crystal  space group  case  method  remark  result
orthorhombic ZrTiO₄ (zirconium titanate)  No. 51  Nb-for-Ti substitution, doped with 25% niobium  r2SCAN  doubtful  cell spin magnetic moment 0.250 Bohr magnetons; largest atomic spin magnetic moment 0.294 Bohr magnetons
orthorhombic LiAuS  No. 70  Cd-for-Li substitution, 1 out of 8  PBE  doubtful: the moment doesn't fit the electron count, so bands are partly filled on this k-mesh  cell spin magnetic moment 0.554 Bohr magnetons; largest atomic spin magnetic moment 0.097 Bohr magnetons
rhombohedral Cr₂Te₃ (chromium(III) telluride)  No. 148  neutral Cr vacancy (8-fold site), periodic cell with 30 atoms  LDA  doubtful: the result may have an error that comes from the set-up or the analysis  cell spin magnetic moment 2.732 Bohr magnetons
monoclinic YAl₃N₄  No. 12  Cd-for-Al substitution (6-fold site), 1 out of 12  PBE  doubtful  cell spin magnetic moment 0.112 Bohr magnetons; largest atomic spin magnetic moment 0.017 Bohr magnetons